At the DD-PBE0 on HSE06 geometries level, Sc on Si's site in 4H-SiC (P63mc) (4H polytype, charge 0, spin 1/2, on the quasi-cubic site of Si, about Cs symmetry, nucleus: C with 3 Si at 1.83 to 1.84 Å and 1 Sc at 2.11 Å, 3.57 Å from the atom with the most spin, mean of 2 alike) shows an isotropic ¹³C hyperfine coupling constant of 2.36 MHz, a dipolar part of the ¹³C hyperfine interaction, (A∥ − A_iso)/2 of 4.81 MHz and an atomic spin population (Voronoi partitioning) of 0.045 electrons. According to hybrid DFT (HSE06), the H_i-Mg_C complex in diamond (carbon) (charge +1, spin 1, about C3v symmetry, nucleus: C with 4 C at 1.50 to 1.60 Å and 1 Mg at 1.99 Å, 1.53 Å from the atom with the most spin, mean of 3 alike) has an isotropic ¹³C hyperfine coupling constant of -6.41 MHz, a dipolar part of the ¹³C hyperfine interaction, (A∥ − A_iso)/2 of 1.08 MHz, an atomic spin population (Voronoi partitioning) of 0.004 electrons, an integrated s spin density inside the atomic PAW sphere of -0.002 electrons and a p-orbital spin population in the atom's PAW sphere of -0.002 electrons. At the DD-PBE0 on HSE06 geometries level, the Cl_O-C_O complex in beta-gallium oxide (charge 0, spin 1/2, on the O site with 3 Ga at a mean 1.91 Å and the O site with 4 Ga at a mean 2.01 Å, about Cs symmetry, nucleus: C with 4 Ga at 1.91 to 2.19 Å, part of the defect and with the most spin) (remark: this charge is never the stable one) shows an isotropic ¹³C hyperfine coupling constant of 43.5 MHz, a dipolar part of the ¹³C hyperfine interaction, (A∥ − A_iso)/2 of 58.9 MHz and an atomic spin population (Voronoi partitioning) of 0.671 electrons. At the r²SCAN on HSE06 geometries level, the C_O-C_O complex in ferroelectric orthorhombic hafnium oxide (charge +1, spin 1/2, on the O site with 4 Hf at a mean 2.18 Å and the O site with 4 Hf at a mean 2.18 Å, about C1 symmetry, nucleus: C with 1 C at 1.31 Å and 4 Hf at 2.23 to 2.58 Å, part of the defect and with the most spin) (remark: the electron may be partly the host's own; in a test radical the isotropic part was over 25% off the all-electron value) shows an isotropic ¹³C hyperfine coupling constant of 21.0 MHz and a dipolar part of the ¹³C hyperfine interaction, (A∥ − A_iso)/2 of 28.1 MHz. At the r²SCAN on HSE06 geometries level, the H_i-C_N complex in hexagonal boron nitride (at the measured lattice, charge -1, spin 1/2, about C3v symmetry, nucleus: C with 1 H at 1.29 Å and 3 B at 1.51 Å, part of the defect, 1.29 Å from the atom with the most spin) (remark: this charge is never the stable one; in a test radical the isotropic part was over 25% off the all-electron value) shows an isotropic ¹³C hyperfine coupling constant of 95.3 MHz and a dipolar part of the ¹³C hyperfine interaction, (A∥ − A_iso)/2 of 4.34 MHz. According to PBEsol on HSE06 geometries, C on N's site next to Ga on Al's site in wurtzite AlN (P63mc) (charge +1, spin 1, about C1 symmetry, nucleus: C with 3 Al at 1.98 to 2.15 Å and 1 Ga at 2.00 Å, part of the defect and with the most spin) has an isotropic ¹³C hyperfine coupling constant of 26.0 MHz, a dipolar part of the ¹³C hyperfine interaction, (A∥ − A_iso)/2 of -23.9 MHz and an atomic spin population (Voronoi partitioning) of 1.037 electrons. According to PBEsol on HSE06 geometries, the Y_Al-C_O complex in alpha-alumina (R-3c) (charge -1, spin 1/2, about C1 symmetry, nucleus: C with 3 Al at 1.89 to 1.96 Å and 1 Y at 2.20 Å, part of the defect and with the most spin) has an isotropic ¹³C hyperfine coupling constant of 42.2 MHz, a dipolar part of the ¹³C hyperfine interaction, (A∥ − A_iso)/2 of 62.8 MHz and an atomic spin population (Voronoi partitioning) of 0.720 electrons. According to PBEsol on HSE06 geometries, the Te_Si-C_Si complex in silicon (Si) (charge +1, spin 1/2, about C3v symmetry, nucleus: C with 3 Si at 1.92 Å, part of the defect and with the most spin) (remark: sensitive to the k-mesh; rough, as it's sensitive to the k-mesh) has an isotropic ¹³C hyperfine coupling constant of 29.1 MHz and a dipolar part of the ¹³C hyperfine interaction, (A∥ − A_iso)/2 of 22.6 MHz.